Computed values

## 4L-MoS2 (AbA BcB AbA BaB), sites lettered from the bottom, anions in capitals
optB86b-vdW results
remark: not checked against measurements
valence band maximum relative to the vacuum above: -5.496 eV
conduction band minimum relative to the vacuum above: -4.487 eV

## 3-layer stack of BN in Ab Ca Ab stacking, sites lettered from the bottom, anions in capitals
rev-vdW-DF2 results
remark: not checked against measurements
valence band maximum relative to the vacuum above: -5.948 eV
conduction band minimum relative to the vacuum above: -1.548 eV

## a 3-layer stack of WS2 in AbA BcB CaC stacking, sites lettered from the bottom, anions in capitals
rev-vdW-DF2 with spin-orbit coupling results
remark: not checked against measurements
valence band maximum relative to the vacuum above (at Γ): -5.478 eV
share of the valence band maximum on layer 1 from the bottom: 15 %
share of the valence band maximum on layer 2 from the bottom: 57 %
share of the valence band maximum on layer 3 from the bottom: 27 %
conduction band minimum relative to the vacuum above (at 0.53 of the way from Γ to K): -4.405 eV
share of the conduction band minimum on layer 1 from the bottom: 43 %